compound	space group	case	functional	remark	result
Pd8Au3	C2/m, monoclinic	Li replacing Au (Li_Au) (next to 12 Pd), on 1 of 9 sublattice sites	HSE06	doubtful: the cells may differ in a second way, such as a distortion that only some of them made, so their differences needn't come from the stated change	density of states within about 0.4 eV of the Fermi level 0.848 states/eV per atom
bcc Cr	-	-	HSEsol	-	density of states within about 0.4 eV of the Fermi level 0.442 states/eV per atom
Pd8Sn	I4/mmm, tetragonal	-	PBEsol	-	density of states within about 0.4 eV of the Fermi level 1.004 states/eV per atom
Ba2MgRuO6	Fm-3m, cubic	-	PBEsol	not the ground state	density of states within about 0.4 eV of the Fermi level 0.422 states/eV per atom; spin polarisation near the Fermi level 50.88 %; largest spin moment on one atom 0.969 μB
MoPtNi2	Pnma	Al substituting for Pt, 1 in 8	vdW-DF2	-	density of states within about 0.4 eV of the Fermi level 0.822 states/eV per atom
Sn3CdS4	Pm-3m, cubic	-	BLYP	-	density of states within about 0.4 eV of the Fermi level 0.158 states/eV per atom
Ba4SrB3N6	Im-3m, cubic	-	LDA	-	density of states within about 0.4 eV of the Fermi level 0.459 states/eV per atom
La3Au8Al3	P-1, triclinic	neutral vacancy on the Au sublattice (V_Au) (site 3 of 4), 28-atom supercell	PBEsol	-	density of states within about 0.4 eV of the Fermi level 0.551 states/eV per atom
LuPdSn	P31m, trigonal	Sc replacing Lu (Sc_Lu), on 1 of 9 sublattice sites	HISS	-	density of states within about 0.4 eV of the Fermi level 0.309 states/eV per atom
V3Te	Pm-3n	-	r²SCAN+rVV10	-	density of states within about 0.4 eV of the Fermi level 0.602 states/eV per atom
Mn2Fe4Co	C2, monoclinic	-	PBEsol	doubtful: it relaxed to a cell whose proportions differ from the given one's by over 8%	density of states within about 0.4 eV of the Fermi level 1.283 states/eV per atom; spin polarisation near the Fermi level -14.62 %; largest spin moment on one atom 1.607 μB
YRhAl5	P4/mmm, tetragonal	Cd replacing Al (Cd_Al) (12-fold site), 10% Cd doping	LDA	-	density of states within about 0.4 eV of the Fermi level 0.283 states/eV per atom
ordered YTe0.5Se0.5	P63/mmc, hexagonal	S replacing Se (S_Se), on 1 of 8 sublattice sites	HISS	-	density of states within about 0.4 eV of the Fermi level 0.276 states/eV per atom
Y3ScIn4	P4/mmm, tetragonal	neutral vacancy on the In sublattice (V_In) (8-fold site), 32-atom supercell	PBEsol	-	density of states within about 0.4 eV of the Fermi level 0.677 states/eV per atom
AlB2-type YB2	P6/mmm	Cr substituting for Y, 1 in 8	PBEsol	-	density of states within about 0.4 eV of the Fermi level 0.301 states/eV per atom; spin polarisation near the Fermi level -5.66 %; net spin moment of the cell 0.811 μB; largest spin moment on one atom 1.091 μB
vacancy-ordered double perovskite K2OsBr6	-	neutral H interstitial defect (H_i), 36-atom supercell	TASK	-	density of states within about 0.4 eV of the Fermi level 0.344 states/eV per atom; spin polarisation near the Fermi level -99.91 %; net spin moment of the cell 9 μB; largest spin moment on one atom 1.708 μB
PtNiGe2	P21/m, monoclinic	-	PBEsol	-	density of states within about 0.4 eV of the Fermi level 0.343 states/eV per atom
La2RhCo3As4	P-4m2	-	LDA	-	density of states within about 0.4 eV of the Fermi level 0.659 states/eV per atom; spin polarisation near the Fermi level 2.65 %; largest spin moment on one atom 0.502 μB
Pt4SSe4Te3	Cm	-	HSE06	-	density of states within about 0.4 eV of the Fermi level 0.182 states/eV per atom
Ir2Ni5Ga	Fmmm, orthorhombic	-	optB86b-vdW	-	density of states within about 0.4 eV of the Fermi level 1.358 states/eV per atom
W2Co3Ni3	R32, rhombohedral	-	LAK	-	density of states within about 0.4 eV of the Fermi level 0.746 states/eV per atom
Hf5C4N	C2/m, monoclinic	Zr replacing Hf (Zr_Hf) (site 1 of 3), on 1 of 15 sublattice sites	r²SCAN+D3(BJ)	-	density of states within about 0.4 eV of the Fermi level 0.141 states/eV per atom
YZr3N4	Pm-3m, cubic	-	optB88-vdW	-	density of states within about 0.4 eV of the Fermi level 0.304 states/eV per atom
ZrRh3Ge2	P63/mmc, hexagonal	Si replacing Ge (Si_Ge), on 1 of 12 sublattice sites	vdW-DF3-opt2	-	density of states within about 0.4 eV of the Fermi level 0.365 states/eV per atom
AgCu2	C2/m	Pt substituting for Ag (13-fold site), 1 in 12	HISS	-	density of states within about 0.4 eV of the Fermi level 0.219 states/eV per atom
Sr2Au4ZnSi3	C222, orthorhombic	Al replacing Si (Al_Si) (5-fold site), on 1 of 9 sublattice sites	r²SCAN	-	density of states within about 0.4 eV of the Fermi level 0.369 states/eV per atom
Ti3VMn4	P4/mmm	-	OFR2	-	density of states within about 0.4 eV of the Fermi level 1.064 states/eV per atom
NbRuPt2	P4/mmm, tetragonal	-	PBEsol	-	density of states within about 0.4 eV of the Fermi level 0.574 states/eV per atom; shear modulus (Hill average) 158.1 GPa; Young's modulus (Hill average) 402.4 GPa; elastic constant C11 450.7 GPa; elastic constant C12 222.9 GPa; elastic constant C13 211.8 GPa
PuZn2	Fd-3m, cubic	-	r²SCAN	-	density of states within about 0.4 eV of the Fermi level 1.297 states/eV per atom; spin polarisation near the Fermi level 53.06 %; largest spin moment on one atom 5.170 μB
CaCu2Al2	I4/mmm, tetragonal	Ga replacing Al (Ga_Al), on 1 of 10 sublattice sites	HISS	-	density of states within about 0.4 eV of the Fermi level 0.369 states/eV per atom
ordered Sn0.5Si3Ge2.5C	P1, triclinic	Sb replacing Ge (Sb_Ge) (site 1 of 5), on 1 of 10 sublattice sites	r²SCAN-L	-	density of states within about 0.4 eV of the Fermi level 0.130 states/eV per atom
La2RhGe	Amm2, orthorhombic	-	r²SCAN+SOC	-	density of states within about 0.4 eV of the Fermi level 0.745 states/eV per atom